First-principles data

Zn2Sn2AsBiSb2 (space group C2) was studied in r2SCAN meta-GGA, where its average distance between Sb and its 4 nearest neighbours equals 2.734 angstrom and its average distance between Bi and its 4 nearest neighbours equals 2.832 angstrom. Within r2SCAN meta-GGA, ordered In0.25Ga0.75As0.5Sb0.25P0.25 (space group #6) is found to have an average distance between Sb and its 4 nearest neighbours of 2.622 angstrom and an average distance between P and its 4 nearest neighbours of 2.476 angstrom.